{"formula": "Ir segregated to the coincidence interface between Mo(001) and TiN(001)", "case": "solute on an Mo site, 1.6 Å from the interface, 0.79 nm²/solute, 8:9 matched surface cells, rotated 45°, TiN strained by -0.7%/-0.7%", "xc": "r²SCAN", "remark": "not checked against measurements; an idealized interface, with no sites tried inside the TiN", "segregation energy relative to a substitutional site in bulk Mo (negative = favorable segregation) [eV]": -0.85}
{"formula": "Ga at the Σ13 (431)[-111] symmetric tilt grain boundary in bcc Mo", "case": "solute on the Mo site 2.9 Å away from the interface plane, boundary area of 1.01 nm² per solute atom", "xc": "r²SCAN", "remark": "this method missed its lab check", "segregation energy relative to a substitutional site in bulk Mo (negative = favorable segregation) [eV]": -0.05}